Computed values

Within r²SCAN+rVV10, monoclinic Br4F2Rb2Ta (No. 12) is found to have a highest spin moment in any atom-centred sphere of 0.33 μB.
orthorhombic LiN2V (No. 33) was studied in r2SCAN meta-GGA, where its E(VB) − E(VB−1) equals 0.00 eV.